First-principles data

Compound	System	Method	Remark	Change in adsorbate binding energy from the clean surface (positive = weakened, negative = strengthened) [eV]
HCOO adsorbed on Ru(10-15) precovered with 1.8 PhEt per nm²	1.69 nm² cell, PhEt: ethylbenzene	RPBE//rev-vdW-DF2	the same calculation in rev-vdW-DF2 missed its lab check on clean surfaces; the clean surface's cell may differ in width	-0.36
(CH<sub>3</sub>)<sub>3</sub>CNH<sub>2</sub> adsorbed on the (111) face of rhodium already covered with 1.9 cyclopentadienyl ligands per square nanometer	in-plane cell area 1.57 nm²	rev-vdW-DF2	this method missed its lab check on clean surfaces; the clean surface's cell may differ in width	0.19
NH<sub>2</sub> on Ir(111) with 2.5 Me-amd nm⁻² preadsorbed	1.61 nm² cell, Me-amd: N,N'-dimethylacetamidinate	RPBE//rev-vdW-DF2	the same calculation in rev-vdW-DF2 missed its lab check on clean surfaces; the clean surface's cell may differ in width	0.21
MoCp(CO)2(NO) adsorbed on Mo(321) precovered with 10.8 NH per nm²	in-plane cell area 1.67 nm²	RPBE//rev-vdW-DF2	the same calculation in rev-vdW-DF2 missed its lab check on clean surfaces; the surface itself rearranges; an adsorbed state may be short-lived; it may split as it lands; it binds differently on the clean surface	3.33